Computed values

Q: What does ωB97M-V//ωB97X-D3(BJ) give for the gas-phase dissociative electron attachment e⁻ + GeH3(NHMe) → GeH3 + NHMe⁻ (remark: not checked against measurements)?
A: The reaction threshold energy from thermochemistry at 0 K is 2.84 eV.

Task: estimate the CCSD(T)//ωB97X-D3(BJ) result for the gas-phase dissociative electron attachment e⁻ + ReOF → ReO⁻ + F (remark: not checked against measurements; some of this molecule's thresholds have a large triples correction).
Answer: reaction threshold energy from thermochemistry at 0 K 4.25 eV

Q: What does B2GP-PLYP-D3(BJ)//ωB97X-D3(BJ) give for the gas-phase dissociative electron attachment e⁻ + Sn(OEt) → Sn⁻ + OEt (remark: not checked against measurements; a structure keeps a stray imaginary mode)?
A: The reaction threshold energy from thermochemistry at 0 K is 2.09 eV.

Q: What does PBE0-D3(BJ)//ωB97X-D3(BJ) give for the gas-phase ion-pair formation e⁻ + Si(nBu)Cl2 → SiCl2⁻ + nBu⁺ (rearranged) + e⁻ (remark: not checked against measurements)?
A: The reaction threshold energy from thermochemistry at 0 K is 7.79 eV.

Q: What does ωB97M-V//ωB97X-D3(BJ) give for the gas-phase dissociative electron attachment e⁻ + IrCp(SMe2) → Ir(SMe2) + Cp⁻ (remark: not checked against measurements; a ground state's spin is unsure)?
A: The reaction threshold energy from thermochemistry at 0 K is 1.63 eV.

Q: What does B2GP-PLYP-D3(BJ)//ωB97X-D3(BJ) give for the gas-phase dissociative ionization e⁻ + AlCl2(StBu) → AlCl(StBu) + Cl⁺ + 2 e⁻ (remark: not checked against measurements)?
A: The reaction threshold energy from thermochemistry at 0 K is 17.82 eV.

Task: estimate the r²SCAN-D4//ωB97X-D3(BJ) result for the gas-phase dissociative ionization e⁻ + ZrMe3 → ZrMe2⁺ + CH3 + 2 e⁻ (remark: not checked against measurements).
Answer: reaction threshold energy from thermochemistry at 0 K 9.20 eV

Task: estimate the B2GP-PLYP-D3(BJ)//ωB97X-D3(BJ) result for the gas-phase dissociative ionization e⁻ + GeEt3 → GeEt2 + C2H5⁺ + 2 e⁻ (remark: not checked against measurements).
Answer: reaction threshold energy from thermochemistry at 0 K 10.03 eV

Task: estimate the ωB97M-V//ωB97X-D3(BJ) result for the electron-attachment-induced fragmentation of vapor-phase YOBr into YO⁻ and neutral Br (remark: not checked against measurements).
Answer: reaction threshold energy from thermochemistry at 0 K 2.80 eV

Q: What does ωB97M-V//ωB97X-D3(BJ) give for the gas-phase dissociative ionization e⁻ + HfCl3(OEt) → HfCl2(OEt) + Cl⁺ + 2 e⁻ (remark: not checked against measurements)?
A: The reaction threshold energy from thermochemistry at 0 K is 18.30 eV.

Q: What does PBE0-D3(BJ)//ωB97X-D3(BJ) give for the process Mo(O)H2(g) + e⁻ → MoH2(g) + O⁺(g) + 2e⁻ (remark: not checked against measurements)?
A: The reaction threshold energy from thermochemistry at 0 K is 19.99 eV.

Q: What does CCSD(T)//ωB97X-D3(BJ) give for the ionizing electron–IrH(CO)3 collision producing IrH(CO)2 + CO⁺ + 2e in the gas phase (remark: not checked against measurements)?
A: The reaction threshold energy from thermochemistry at 0 K is 15.88 eV.

Task: estimate the ωB97M-V//ωB97X-D3(BJ) result for the gas-phase dissociative ionization e⁻ + BCl(OiPr) → B(OiPr) + Cl⁺ + 2 e⁻ (remark: not checked against measurements).
Answer: reaction threshold energy from thermochemistry at 0 K 16.02 eV

Q: What does r²SCAN-D4//ωB97X-D3(BJ) give for the gas-phase dissociative electron attachment e⁻ + SiH(NEt2)2 → Si(NEt2)2 + H⁻ (remark: not checked against measurements)?
A: The reaction threshold energy from thermochemistry at 0 K is 1.41 eV.

Q: What does CCSD(T)//ωB97X-D3(BJ) give for the gas-phase dissociative ionization e⁻ + Me2C=CH2 → CH3CCH2 + CH3⁺ + 2 e⁻ (parent molecule: isobutene)?
A: The reaction threshold energy from thermochemistry at 0 K is 14.01 eV.

Q: What does r²SCAN-D4//ωB97X-D3(BJ) give for the process CuCl(C2H4)(g) + e⁻ → Cu(C2H4)(g) + Cl⁺(g) + 2e⁻ (remark: not checked against measurements)?
A: The reaction threshold energy from thermochemistry at 0 K is 18.38 eV.